When La2NiPdP2 in P-6m2 is calculated with DFT-r2SCAN, the average volume per atom is 20.2 A^3/atom.
We ran r2SCAN+U on V3Cu2Ca3O12 in I41/acd and found that its average volume per atom is 12.0 A^3/atom.
When K3RbCs2F6 in C2/m is calculated with DFT-r2SCAN, the average volume per atom is 22.1 A^3/atom.
When SrAg2Rb2Cl6 in C2/m is calculated with r2SCAN+rVV10, the average volume per atom is 30.5 A^3/atom.
We ran DFT-r2SCAN on Ni6VNb in Pmm2 and found that its average volume per atom is 11.5 A^3/atom.
We ran r2SCAN+rVV10 on YAgLiCl5 in C2/c and found that its average volume per atom is 24.9 A^3/atom.
We ran DFT-r2SCAN on Rh6Ca2SrP6 in Immm and found that its average volume per atom is 16.9 A^3/atom.
When BiGaY2 in Cmcm is calculated with r2SCAN+rVV10, the average volume per atom is 27.6 A^3/atom.
When MgMo2O10P2 in P1 is calculated with r2SCAN+U, the average volume per atom is 12.3 A^3/atom.
We ran DFT-r2SCAN on Co3MoTi4 in P4/mmm and found that its average volume per atom is 14.0 A^3/atom.
When Pt6PdB3 in P1 is calculated with DFT-r2SCAN, the average volume per atom is 13.6 A^3/atom.
When CuEuAs in P63/mmc is calculated with DFT-r2SCAN, the average volume per atom is 21.0 A^3/atom.